First-principles data

| compound | symmetry | theory | result |
|---|---|---|---|
| La2Sn2O7 | Fd-3m | Boltzmann equation in r2SCAN | share of the lattice thermal conductivity that is tunnelling between modes at 300 K by the Boltzmann equation in r2SCAN 5.86 %; ratio of the best direction's lattice thermal conductivity to the worst's at 300 K by the Boltzmann equation in r2SCAN 1.00; lattice thermal conductivity in its worst direction at 300 K by the Boltzmann equation in r2SCAN 7.23 W/(m K); mean width of the phonons, as a share of their frequency, in r2SCAN at 300 K 2.1 %; mean lattice thermal conductivity at 300 K by the Boltzmann equation in r2SCAN 7.23 W/(m K) |
| TbZnSn2 | P4/nmm | DFT (r2SCAN) | width of the hyperbolic range of photon energy 0.00 eV; chroma C* 3; lightness L* 79.3; redness a* 0.00; yellowness b* -3; least plasma energy over polarisations 3.86 eV |
| half-Heusler YNiSb | - | AMSET without the carriers' screening of phonons (r2SCAN's bands fitted to HSE06's, with spin-orbit coupling) | mobility of electrons at 600 K by AMSET 105 cm²/(V s); peak power factor with electrons at 600 K by AMSET 131.1 μW/(cm K²); Seebeck coefficient with 10¹⁹ electrons per cm³ at 600 K by AMSET -438 μV/K; peak figure of merit with electrons at 600 K for an assumed lattice 2.53; mobility of electrons at 600 K by AMSET along the second-best axis 105 cm²/(V s); rate at which polar phonons scatter electrons in the pure crystal at 600 K 29.7 per ps |
| ordered Mg0.5Zn0.5Al | Cmcm | DFT (r2SCAN) | shear modulus 26 GPa; Young's modulus 70 GPa |
| Ti4SiC2 | Cmcm | r2SCAN, from the optical spectrum | plasma energy of the free electrons 3.29 eV |
| Hf2CoCuGe2 | P21/m | DFT (r2SCAN) | volume 15 Å³/atom |
| CdZnGe2P4 | I-4 | hybrid DFT (HSE06) | theoretical band gap 1.9 eV |
| Cu2Ta4O11 | C2/c | strained cells' levels (r2SCAN, without spin-orbit coupling) | holes' deformation potential 1.6 eV |
| ordered Mg0.5Cd0.5S | P-4m2 | r2SCAN+rVV10 | volume 24 Å³/atom |
| Y6IrS5 | C2/m | DFT (r2SCAN) | plasma energy in r2SCAN 2.33 eV; resistivity at 300 K of a square wire 8 nm wide in r2SCAN 130.4 μΩ cm; phonon-limited resistivity at 77 K by Ziman's formula 19.18 μΩ cm; Drude lifetime of the electrons at 300 K in r2SCAN 7.7 fs; rise of the phonon-limited resistivity with temperature at 300 K in r2SCAN 0.360 % per K; ratio of the highest to the lowest resistivity by direction in r2SCAN 1.45 |
| C49 TiSi2 | Cmcm | DFT (r2SCAN) | ratio of the second-greatest to the greatest of the three principal plasma energies 0.97; share of sunlight that a flat surface absorbs 47 %; transmittance of daylight through a film 10 nm thick 18.7 %; plasmonic quality −ε1/ε2 at 555 nm 0.00; reflectance at 555 nm 51 %; contrast of the reflectance between polarisations at 555 nm 8 points |
| Ca4HfZrO8 | Pbam | DFT (r2SCAN) | magnetic moment 0.0 μB/atom |